Calculated properties

tetragonal (P42/nmc) ZrO2 with Sr on 3.12% of the cation sites and compensating vacancies on 1.56% of the O sites, clamped to the polar phase's (001) plane at 0% biaxial strain, in its own lowest orientation, one quasi-random Zr31SrO63 cell by HSE06 on r2SCAN+rVV10 geometries (remark: not checked against measurements) → highest filled level relative to the polar Pca21 film's (aligned at the anions) -0.08 eV, lowest empty level relative to the polar Pca21 film's (aligned at the anions) 0.34 eV